{"compound": "CoGa3", "space_group": "P42/mnm", "system": "r2SCAN structure", "method": "HSE06 + Boltzmann transport with a constant relaxation time", "remark": "the same calculation in r2SCAN missed its lab check on Hall coefficients for a constant mean free path; the mean Hall coefficient's sign depends on the scattering that is assumed", "low-field ordinary Hall constant at 295 K for a field applied along the a direction (positive if hole-like) [×10⁻¹⁰ m³/C]": 3.24, "normal Hall coefficient at 295 K in a weak magnetic field parallel to c (negative for n-type conduction) [×10⁻¹⁰ m³/C]": -9.46, "295 K ordinary Hall coeff. (low field, avg. over directions, − for electrons, + for holes) [×10⁻¹⁰ m³/C]": -0.993}
{"compound": "lanthanum palladium antimonide LaPdSb2", "space_group": "P4/nmm", "system": "r2SCAN lattice parameters and atomic positions", "method": "PBEsol + Boltzmann transport with a constant relaxation time", "remark": "the same calculation in r2SCAN missed its lab check on Hall coefficients for a constant mean free path; without dispersion, so weakly bound layers or chains may lie too far apart; the mean Hall coefficient's sign depends on the scattering that is assumed; so anisotropic that a polycrystal's value can lie far from the mean", "low-field ordinary Hall constant at 295 K for a field applied along the a direction (positive if hole-like) [×10⁻¹⁰ m³/C]": -3.52, "normal Hall coefficient at 295 K in a weak magnetic field parallel to c (negative for n-type conduction) [×10⁻¹⁰ m³/C]": -1.49, "295 K ordinary Hall coeff. (low field, avg. over directions, − for electrons, + for holes) [×10⁻¹⁰ m³/C]": -2.84}
{"compound": "NaCl-type LuBi", "system": "r2SCAN lattice parameters and atomic positions", "method": "HSE06 + Boltzmann transport with a constant relaxation time", "remark": "the same calculation in r2SCAN missed its lab check on Hall coefficients for a constant mean free path; without dispersion, so weakly bound layers or chains may lie too far apart; the mean Hall coefficient's sign depends on the scattering that is assumed", "low-field ordinary Hall constant at 295 K (positive if hole-like) [×10⁻¹⁰ m³/C]": 23.7}
{"compound": "lanthanum lead phosphide La5Pb3P", "space_group": "P6_3/mcm", "system": "r2SCAN lattice parameters and atomic positions", "method": "HSE06 + Boltzmann transport with a constant mean free path", "remark": "the same calculation in r2SCAN missed its lab check; its Fermi surface is small, so slight doping could change this greatly; this method found a gap on its coarse mesh, which may be false; the mean Hall coefficient's sign depends on the scattering that is assumed", "low-field ordinary Hall constant at 295 K for a field applied along the a direction (positive if hole-like) [×10⁻¹⁰ m³/C]": 78.7, "normal Hall coefficient at 295 K in a weak magnetic field parallel to c (negative for n-type conduction) [×10⁻¹⁰ m³/C]": -310, "295 K ordinary Hall coeff. (low field, avg. over directions, − for electrons, + for holes) [×10⁻¹⁰ m³/C]": -50.9}
{"compound": "CsCl-type LaIn", "space_group": "Pm-3m", "system": "r2SCAN structure", "method": "PBEsol + Boltzmann transport with a constant mean free path", "remark": "the same calculation in r2SCAN missed its lab check; the lattice has imaginary phonons at 295 K in one or more functionals; the mean Hall coefficient's sign depends on the scattering that is assumed", "low-field ordinary Hall constant at 295 K (positive if hole-like) [×10⁻¹⁰ m³/C]": 0.817}
{"compound": "tantalum boride Ta3B2", "space_group": "P4/mbm", "system": "r2SCAN lattice parameters and atomic positions", "method": "r²SCAN+SOC + Boltzmann transport with a constant mean free path", "remark": "the same calculation in r2SCAN missed its lab check", "low-field ordinary Hall constant at 295 K for a field applied along the a direction (positive if hole-like) [×10⁻¹⁰ m³/C]": 2.82, "normal Hall coefficient at 295 K in a weak magnetic field parallel to c (negative for n-type conduction) [×10⁻¹⁰ m³/C]": 1.64, "295 K ordinary Hall coeff. (low field, avg. over directions, − for electrons, + for holes) [×10⁻¹⁰ m³/C]": 2.43}
{"compound": "palladium phosphide PdP3", "space_group": "Im-3", "system": "r2SCAN lattice parameters and atomic positions", "method": "LAK + Boltzmann transport with a constant relaxation time", "remark": "the same calculation in r2SCAN missed its lab check on Hall coefficients for a constant mean free path", "low-field ordinary Hall constant at 295 K (positive if hole-like) [×10⁻¹⁰ m³/C]": 5.45}
{"compound": "B20 PtAl", "space_group": "P2_13", "system": "r2SCAN lattice parameters and atomic positions", "method": "r²SCAN+SOC + Boltzmann transport with a constant mean free path", "remark": "the same calculation in r2SCAN missed its lab check", "low-field ordinary Hall constant at 295 K (positive if hole-like) [×10⁻¹⁰ m³/C]": 18.9}
{"compound": "ScOs3B4", "space_group": "Cmcm", "system": "r2SCAN structure, axes a < c < b", "method": "r²SCAN + Boltzmann transport with a constant mean free path", "remark": "this method missed its lab check; the mean Hall coefficient's sign depends on the scattering that is assumed; so anisotropic that a polycrystal's value can lie far from the mean", "low-field ordinary Hall constant at 295 K for a field applied along the a direction (positive if hole-like) [×10⁻¹⁰ m³/C]": 11.2, "ordinary RH at 295 K (H ∥ b, low-field limit, negative if electron-like) [×10⁻¹⁰ m³/C]": 0.112, "normal Hall coefficient at 295 K in a weak magnetic field parallel to c (negative for n-type conduction) [×10⁻¹⁰ m³/C]": 0.900, "295 K ordinary Hall coeff. (low field, avg. over directions, − for electrons, + for holes) [×10⁻¹⁰ m³/C]": 4.06}
{"compound": "cubic perovskite CsAuCl3", "system": "r2SCAN lattice parameters and atomic positions", "method": "HSE06 + Boltzmann transport with a constant relaxation time", "remark": "the same calculation in r2SCAN missed its lab check on Hall coefficients for a constant mean free path; without dispersion, so weakly bound layers or chains may lie too far apart", "low-field ordinary Hall constant at 295 K (positive if hole-like) [×10⁻¹⁰ m³/C]": 5.96}
{"compound": "BaRh2Si2", "space_group": "P21/c", "system": "r2SCAN structure, axes b < c < a", "method": "LAK + Boltzmann transport with a constant relaxation time", "remark": "the same calculation in r2SCAN missed its lab check on Hall coefficients for a constant mean free path; the mean Hall coefficient's sign depends on the scattering that is assumed; so anisotropic that a polycrystal's value can lie far from the mean", "295 K ordinary Hall coeff. (low field, avg. over directions, − for electrons, + for holes) [×10⁻¹⁰ m³/C]": -1.64}
{"compound": "zirconium rhenium silicide ZrReSi", "space_group": "P-62m", "system": "r2SCAN lattice parameters and atomic positions", "method": "PBEsol + Boltzmann transport with a constant mean free path", "remark": "the same calculation in r2SCAN missed its lab check; so anisotropic that a polycrystal's value can lie far from the mean", "low-field ordinary Hall constant at 295 K for a field applied along the a direction (positive if hole-like) [×10⁻¹⁰ m³/C]": 8.04, "normal Hall coefficient at 295 K in a weak magnetic field parallel to c (negative for n-type conduction) [×10⁻¹⁰ m³/C]": 32.0, "295 K ordinary Hall coeff. (low field, avg. over directions, − for electrons, + for holes) [×10⁻¹⁰ m³/C]": 16.0}
{"compound": "L10 PtCd", "system": "r2SCAN lattice parameters and atomic positions", "method": "LAK + Boltzmann transport with a constant relaxation time", "remark": "the same calculation in r2SCAN missed its lab check on Hall coefficients for a constant mean free path; the mean Hall coefficient's sign depends on the scattering that is assumed", "low-field ordinary Hall constant at 295 K for a field applied along the a direction (positive if hole-like) [×10⁻¹⁰ m³/C]": -0.512, "normal Hall coefficient at 295 K in a weak magnetic field parallel to c (negative for n-type conduction) [×10⁻¹⁰ m³/C]": 1.03, "295 K ordinary Hall coeff. (low field, avg. over directions, − for electrons, + for holes) [×10⁻¹⁰ m³/C]": 0.002}
{"compound": "platinum germanide PtGe2", "space_group": "Pnnm", "system": "lattice parameters ordered b > a > c", "method": "r²SCAN + Boltzmann transport with electron-phonon scattering", "remark": "this method missed its lab check on Hall coefficients for a constant mean free path", "low-field ordinary Hall constant at 295 K for a field applied along the a direction (positive if hole-like) [×10⁻¹⁰ m³/C]": 7.39, "ordinary RH at 295 K (H ∥ b, low-field limit, negative if electron-like) [×10⁻¹⁰ m³/C]": 6.14, "normal Hall coefficient at 295 K in a weak magnetic field parallel to c (negative for n-type conduction) [×10⁻¹⁰ m³/C]": 5.06, "295 K ordinary Hall coeff. (low field, avg. over directions, − for electrons, + for holes) [×10⁻¹⁰ m³/C]": 6.20, "phonon-limited μH at 295 K (from directional averages) [cm2/V·s]": 23}
{"compound": "RhSn2", "space_group": "Cmce", "system": "r2SCAN structure, axes b < c < a", "method": "r²SCAN+SOC + Boltzmann transport with a constant relaxation time", "remark": "the same calculation in r2SCAN missed its lab check on Hall coefficients for a constant mean free path; so anisotropic that a polycrystal's value can lie far from the mean", "low-field ordinary Hall constant at 295 K for a field applied along the a direction (positive if hole-like) [×10⁻¹⁰ m³/C]": -3.10, "ordinary RH at 295 K (H ∥ b, low-field limit, negative if electron-like) [×10⁻¹⁰ m³/C]": 6.90, "normal Hall coefficient at 295 K in a weak magnetic field parallel to c (negative for n-type conduction) [×10⁻¹⁰ m³/C]": 5.04, "295 K ordinary Hall coeff. (low field, avg. over directions, − for electrons, + for holes) [×10⁻¹⁰ m³/C]": 2.95}
{"compound": "Zr2PdSb3", "space_group": "P-4m2", "system": "r2SCAN structure", "method": "PBEsol + Boltzmann transport with a constant mean free path", "remark": "the same calculation in r2SCAN missed its lab check; a component's sign depends on the scattering that is assumed; so anisotropic that a polycrystal's value can lie far from the mean", "low-field ordinary Hall constant at 295 K for a field applied along the a direction (positive if hole-like) [×10⁻¹⁰ m³/C]": 5.21, "normal Hall coefficient at 295 K in a weak magnetic field parallel to c (negative for n-type conduction) [×10⁻¹⁰ m³/C]": 0.207, "295 K ordinary Hall coeff. (low field, avg. over directions, − for electrons, + for holes) [×10⁻¹⁰ m³/C]": 3.54}
{"compound": "TiPt8", "space_group": "I4/mmm", "system": "r2SCAN structure", "method": "LAK + Boltzmann transport with a constant mean free path", "remark": "the same calculation in r2SCAN missed its lab check; the mean Hall coefficient's sign depends on the scattering that is assumed", "low-field ordinary Hall constant at 295 K for a field applied along the a direction (positive if hole-like) [×10⁻¹⁰ m³/C]": 0.098, "normal Hall coefficient at 295 K in a weak magnetic field parallel to c (negative for n-type conduction) [×10⁻¹⁰ m³/C]": 0.097, "295 K ordinary Hall coeff. (low field, avg. over directions, − for electrons, + for holes) [×10⁻¹⁰ m³/C]": 0.098}
{"compound": "Pd-Al compound PdAl", "space_group": "P2_13", "system": "r2SCAN lattice parameters and atomic positions", "method": "r²SCAN + Boltzmann transport with a constant mean free path", "remark": "this method missed its lab check", "low-field ordinary Hall constant at 295 K (positive if hole-like) [×10⁻¹⁰ m³/C]": 7.16}
{"compound": "molybdenum nitride Mo2N", "space_group": "I4_1/amd", "system": "r2SCAN lattice parameters and atomic positions", "method": "LAK + Boltzmann transport with a constant mean free path", "remark": "the same calculation in r2SCAN missed its lab check; the lattice has imaginary phonons at 295 K in one or more functionals", "low-field ordinary Hall constant at 295 K for a field applied along the a direction (positive if hole-like) [×10⁻¹⁰ m³/C]": -1.34, "normal Hall coefficient at 295 K in a weak magnetic field parallel to c (negative for n-type conduction) [×10⁻¹⁰ m³/C]": -1.53, "295 K ordinary Hall coeff. (low field, avg. over directions, − for electrons, + for holes) [×10⁻¹⁰ m³/C]": -1.40}
{"compound": "La-Au compound LaAu", "space_group": "Pnma", "system": "crystal structure from r²SCAN, cell edges b, c, a in order of increasing length", "method": "LAK + Boltzmann transport with a constant mean free path", "remark": "the same calculation in r2SCAN missed its lab check; a component's sign depends on the scattering that is assumed", "low-field ordinary Hall constant at 295 K for a field applied along the a direction (positive if hole-like) [×10⁻¹⁰ m³/C]": -0.823, "ordinary RH at 295 K (H ∥ b, low-field limit, negative if electron-like) [×10⁻¹⁰ m³/C]": 0.168, "normal Hall coefficient at 295 K in a weak magnetic field parallel to c (negative for n-type conduction) [×10⁻¹⁰ m³/C]": -7.16, "295 K ordinary Hall coeff. (low field, avg. over directions, − for electrons, + for holes) [×10⁻¹⁰ m³/C]": -2.61}
{"compound": "lanthanum iridium silicide LaIrSi", "space_group": "P2_13", "system": "r2SCAN lattice parameters and atomic positions", "method": "r²SCAN + Boltzmann transport with a constant mean free path", "remark": "this method missed its lab check", "low-field ordinary Hall constant at 295 K (positive if hole-like) [×10⁻¹⁰ m³/C]": 8.51}
{"compound": "Lu-Ir compound Lu3Ir", "space_group": "Pnma", "system": "relaxed using the r2SCAN functional, c the shortest axis and b the longest", "method": "r²SCAN+SOC + Boltzmann transport with a constant mean free path", "remark": "the same calculation in r2SCAN missed its lab check; the mean Hall coefficient's sign depends on the scattering that is assumed", "low-field ordinary Hall constant at 295 K for a field applied along the a direction (positive if hole-like) [×10⁻¹⁰ m³/C]": -7.96, "ordinary RH at 295 K (H ∥ b, low-field limit, negative if electron-like) [×10⁻¹⁰ m³/C]": 1.15, "normal Hall coefficient at 295 K in a weak magnetic field parallel to c (negative for n-type conduction) [×10⁻¹⁰ m³/C]": 2.90, "295 K ordinary Hall coeff. (low field, avg. over directions, − for electrons, + for holes) [×10⁻¹⁰ m³/C]": -1.30}
{"compound": "lanthanum nickel silicide LaNi2Si", "space_group": "R-3m", "method": "RPBE + Boltzmann transport with electron-phonon scattering", "remark": "the same calculation in r2SCAN missed its lab check on Hall coefficients for a constant mean free path; so anisotropic that a polycrystal's value can lie far from the mean", "low-field ordinary Hall constant at 295 K for a field applied along the a direction (positive if hole-like) [×10⁻¹⁰ m³/C]": 2.33, "normal Hall coefficient at 295 K in a weak magnetic field parallel to c (negative for n-type conduction) [×10⁻¹⁰ m³/C]": 2.63, "295 K ordinary Hall coeff. (low field, avg. over directions, − for electrons, + for holes) [×10⁻¹⁰ m³/C]": 2.43, "phonon-limited μH at 295 K (from directional averages) [cm2/V·s]": 13}
{"compound": "Ta-Ga compound Ta3Ga2", "space_group": "P4/mbm", "system": "r2SCAN lattice parameters and atomic positions", "method": "r²SCAN+SOC + Boltzmann transport with a constant mean free path", "remark": "the same calculation in r2SCAN missed its lab check; so anisotropic that a polycrystal's value can lie far from the mean", "low-field ordinary Hall constant at 295 K for a field applied along the a direction (positive if hole-like) [×10⁻¹⁰ m³/C]": 5.43, "normal Hall coefficient at 295 K in a weak magnetic field parallel to c (negative for n-type conduction) [×10⁻¹⁰ m³/C]": -3.25, "295 K ordinary Hall coeff. (low field, avg. over directions, − for electrons, + for holes) [×10⁻¹⁰ m³/C]": 2.54}
{"compound": "ZrCuGeAs", "space_group": "P4/nmm", "system": "r2SCAN lattice parameters and atomic positions", "method": "LAK + Boltzmann transport with a constant mean free path", "remark": "the same calculation in r2SCAN missed its lab check; a component's sign depends on the scattering that is assumed; so anisotropic that a polycrystal's value can lie far from the mean", "low-field ordinary Hall constant at 295 K for a field applied along the a direction (positive if hole-like) [×10⁻¹⁰ m³/C]": -16.8, "normal Hall coefficient at 295 K in a weak magnetic field parallel to c (negative for n-type conduction) [×10⁻¹⁰ m³/C]": -0.626, "295 K ordinary Hall coeff. (low field, avg. over directions, − for electrons, + for holes) [×10⁻¹⁰ m³/C]": -11.4}
{"compound": "La-Mg-Ni compound LaMg2Ni", "space_group": "Cmcm", "system": "at the r2SCAN equilibrium geometry, lattice constants ordered a < c < b", "method": "HSE06 + Boltzmann transport with a constant relaxation time", "remark": "the same calculation in r2SCAN missed its lab check on Hall coefficients for a constant mean free path; a component's sign depends on the scattering that is assumed; so anisotropic that a polycrystal's value can lie far from the mean", "low-field ordinary Hall constant at 295 K for a field applied along the a direction (positive if hole-like) [×10⁻¹⁰ m³/C]": 5.83, "ordinary RH at 295 K (H ∥ b, low-field limit, negative if electron-like) [×10⁻¹⁰ m³/C]": -1.67, "normal Hall coefficient at 295 K in a weak magnetic field parallel to c (negative for n-type conduction) [×10⁻¹⁰ m³/C]": -7.15, "295 K ordinary Hall coeff. (low field, avg. over directions, − for electrons, + for holes) [×10⁻¹⁰ m³/C]": -0.998}
{"compound": "Sr-Pd-Sn compound SrPdSn3", "space_group": "I4mm", "system": "r2SCAN lattice parameters and atomic positions", "method": "r²SCAN+SOC + Boltzmann transport with a constant mean free path", "remark": "the same calculation in r2SCAN missed its lab check; a component's sign depends on the scattering that is assumed", "low-field ordinary Hall constant at 295 K for a field applied along the a direction (positive if hole-like) [×10⁻¹⁰ m³/C]": -1.29, "normal Hall coefficient at 295 K in a weak magnetic field parallel to c (negative for n-type conduction) [×10⁻¹⁰ m³/C]": 2.50, "295 K ordinary Hall coeff. (low field, avg. over directions, − for electrons, + for holes) [×10⁻¹⁰ m³/C]": -0.027}
{"compound": "palladium selenide Pd7Se2", "space_group": "P2_1/c", "system": "r2SCAN-relaxed structure, b < a < c", "method": "PBEsol + Boltzmann transport with a constant relaxation time", "remark": "the same calculation in r2SCAN missed its lab check on Hall coefficients for a constant mean free path; the mean Hall coefficient's sign depends on the scattering that is assumed", "295 K ordinary Hall coeff. (low field, avg. over directions, − for electrons, + for holes) [×10⁻¹⁰ m³/C]": 2.17}
{"compound": "RhPb", "space_group": "P6/mmm", "system": "r2SCAN structure", "method": "r²SCAN + Boltzmann transport with a constant mean free path", "remark": "this method missed its lab check; so anisotropic that a polycrystal's value can lie far from the mean", "low-field ordinary Hall constant at 295 K for a field applied along the a direction (positive if hole-like) [×10⁻¹⁰ m³/C]": 0.225, "normal Hall coefficient at 295 K in a weak magnetic field parallel to c (negative for n-type conduction) [×10⁻¹⁰ m³/C]": -23.9, "295 K ordinary Hall coeff. (low field, avg. over directions, − for electrons, + for holes) [×10⁻¹⁰ m³/C]": -7.82}
{"compound": "tantalum nickel phosphide TaNiP", "space_group": "Pnma", "system": "r2SCAN-relaxed structure, b < a < c", "method": "LAK + Boltzmann transport with a constant mean free path", "remark": "the same calculation in r2SCAN missed its lab check", "low-field ordinary Hall constant at 295 K for a field applied along the a direction (positive if hole-like) [×10⁻¹⁰ m³/C]": 19.1, "ordinary RH at 295 K (H ∥ b, low-field limit, negative if electron-like) [×10⁻¹⁰ m³/C]": 37.2, "normal Hall coefficient at 295 K in a weak magnetic field parallel to c (negative for n-type conduction) [×10⁻¹⁰ m³/C]": -10.1, "295 K ordinary Hall coeff. (low field, avg. over directions, − for electrons, + for holes) [×10⁻¹⁰ m³/C]": 15.4}
{"compound": "Sr-Pd-Tl compound SrPdTl2", "space_group": "Cmcm", "system": "at the r2SCAN equilibrium geometry, lattice constants ordered a < c < b", "method": "LAK + Boltzmann transport with a constant mean free path", "remark": "the same calculation in r2SCAN missed its lab check; a component's sign depends on the scattering that is assumed", "low-field ordinary Hall constant at 295 K for a field applied along the a direction (positive if hole-like) [×10⁻¹⁰ m³/C]": -2.87, "ordinary RH at 295 K (H ∥ b, low-field limit, negative if electron-like) [×10⁻¹⁰ m³/C]": -0.800, "normal Hall coefficient at 295 K in a weak magnetic field parallel to c (negative for n-type conduction) [×10⁻¹⁰ m³/C]": -0.888, "295 K ordinary Hall coeff. (low field, avg. over directions, − for electrons, + for holes) [×10⁻¹⁰ m³/C]": -1.52}
{"compound": "molybdenum telluride Mo3Te4", "space_group": "R-3", "system": "r2SCAN lattice parameters and atomic positions", "method": "r²SCAN+SOC + Boltzmann transport with a constant mean free path", "remark": "the same calculation in r2SCAN missed its lab check; its Fermi surface is small, so slight doping could change this greatly; the mean Hall coefficient's sign depends on the scattering that is assumed", "low-field ordinary Hall constant at 295 K for a field applied along the a direction (positive if hole-like) [×10⁻¹⁰ m³/C]": -72.0, "normal Hall coefficient at 295 K in a weak magnetic field parallel to c (negative for n-type conduction) [×10⁻¹⁰ m³/C]": 88.7, "295 K ordinary Hall coeff. (low field, avg. over directions, − for electrons, + for holes) [×10⁻¹⁰ m³/C]": -18.4}